Compound & Symmetry & System & Method & Remark & Highest-frequency Γ mode without LO–TO splitting [cm^-1] \\
\hline
TeSe & #154 & (0001) in-plane biaxial strain of +1.6%, no out-of-plane cell relaxation & PBE+D3(BJ) & without LO-TO splitting & 170 \\